Calculated properties

r2SCAN molecular dynamics gives the recoil ejection of Hf(NH2) from the surface of aminated monoclinic HfO2(001), with 3.8 bridging NH2 and 3.8 bridging OH per nm² (kick along the outward normal to the group Hf(NH2) as a whole with ligands that it shared with its neighbours, which has 5 Hf-O and 1 N-Hf bonds to the surface and whose Hf lies 2.15 Å below the highest atom, 1.06 nm² cell at 0 K) (remark: not checked against measurements; may be off, as the trajectory didn't conserve energy well) an est. post-escape outward K.E. of HfO(NH2)(OH) (recoil energy 14.65 eV) of 0.54 eV.